Calculated properties

BaRhCoP$_2$ (I$\bar{4}$m2), constrained to the BaRhCoAs$_2$ lattice by r²SCAN → calculated band gap E$_g$ 0.00 eV
MoFe$_4$ (Fmmm) by EAM (force field) → average volume per atom 12.5 Å^3/atom
MgLu$_2$SiO$_6$ (R$\bar{3}$) by LDA → calculated lowest direct band-gap energy E$_{dir}$ 5.070 eV
CrAlS3 (Cmc21) by r2SCAN+rVV10 → density 3.014 g/cm3, mean NN distance 2.267 Å, a-axis lattice constant 3.596 Å, cell parameter along the b axis 18.40 Å, lattice constant c 5.832 Å, avg. 1NN shell distance (S site) 2.360 Å